We ran r2SCAN on Pt₅Al (space group P4/mmm) and found that its single-crystal elastic constant C33 is 311.0 GPa, its single-crystal elastic constant C44 is 72.08 GPa, its polycrystalline Poisson's ratio ν (Hill average) is 0.383, its vL (polycrystal) is 4.220 km s⁻¹, its transverse acoustic velocity vT in polycrystalline form is 1.839 km s⁻¹ and its θD from elastic constants is 251.1 K.

When TaW₄ (space group I4/m) is calculated with r2SCAN, the single-crystal elastic constant C33 is 505.8 GPa, the single-crystal elastic constant C44 is 125.9 GPa, the polycrystalline Poisson's ratio ν (Hill average) is 0.299, the vL (polycrystal) is 5.051 km s⁻¹, the transverse acoustic velocity vT in polycrystalline form is 2.706 km s⁻¹ and the θD from elastic constants is 355.3 K. In the lab, Ta0.20W0.80 (alloy, A2 (bcc), Im-3m) shows a Debye temperature of 354 K (calorimetric, low-temperature limit).

When LaPt₃Ge (space group P4mm) is calculated with PBEsol, the single-crystal elastic constant C33 is 242.0 GPa, the single-crystal elastic constant C44 is 61.10 GPa, the polycrystalline Poisson's ratio ν (Hill average) is 0.319, the vL (polycrystal) is 4.042 km s⁻¹, the transverse acoustic velocity vT in polycrystalline form is 2.084 km s⁻¹ and the θD from elastic constants is 260.9 K.

We ran r2SCAN on RuCo₃Al₄ (space group P4/mmm) and found that its single-crystal elastic constant C33 is 364.5 GPa, its single-crystal elastic constant C44 is 149.6 GPa, its polycrystalline Poisson's ratio ν (Hill average) is 0.224, its vL (polycrystal) is 7.522 km s⁻¹, its transverse acoustic velocity vT in polycrystalline form is 4.487 km s⁻¹ and its θD from elastic constants is 649.5 K.

When Ti₆CoPd (space group I4/mmm) is calculated with PBEsol, the single-crystal elastic constant C33 is 182.4 GPa, the single-crystal elastic constant C44 is 78.33 GPa, the polycrystalline Poisson's ratio ν (Hill average) is 0.317, the vL (polycrystal) is 6.007 km s⁻¹, the transverse acoustic velocity vT in polycrystalline form is 3.108 km s⁻¹ and the θD from elastic constants is 418.6 K.

We ran PBEsol on Rb2MgH4 (space group I4/mmm) (on the lattice of Cs2MgH4) and found that its single-crystal elastic constant C33 is 10.31 GPa, its single-crystal elastic constant C44 is 10.36 GPa, its polycrystalline Poisson's ratio ν (Hill average) is 0.084, its vL (polycrystal) is 3.163 km s⁻¹, its transverse acoustic velocity vT in polycrystalline form is 2.131 km s⁻¹ and its θD from elastic constants is 260.9 K.

We ran PBEsol on ZnY₂SiN₄ (space group I-42m) (in the unit cell of ZnY₂GeN₄) and found that its single-crystal elastic constant C33 is 153.4 GPa, its single-crystal elastic constant C44 is 26.57 GPa, its polycrystalline Poisson's ratio ν (Hill average) is 0.372, its vL (polycrystal) is 5.650 km s⁻¹, its transverse acoustic velocity vT in polycrystalline form is 2.552 km s⁻¹ and its θD from elastic constants is 351.2 K.

We ran PBEsol on Cd₃Zn₂Se₅ (space group I-4m2) and found that its single-crystal elastic constant C33 is 74.30 GPa, its single-crystal elastic constant C44 is 26.79 GPa, its polycrystalline Poisson's ratio ν (Hill average) is 0.348, its vL (polycrystal) is 3.854 km s⁻¹, its transverse acoustic velocity vT in polycrystalline form is 1.862 km s⁻¹ and its θD from elastic constants is 211.0 K.